Calculated properties

With r2SCAN+rVV10, we obtain for an Al self-adatom on Al(111) a nearest-neighbour distance to Al at the preferred adsorption site of 2.64 Å, an adatom height at the lowest-energy site, relative to the outermost atom of the clean surface of 1.95 Å, an unsigned Hirshfeld spin moment of the adatom in its ground-state adsorption site of 0.00 Bohr magnetons and a hcp−fcc hollow-site energy difference of -0.043 eV.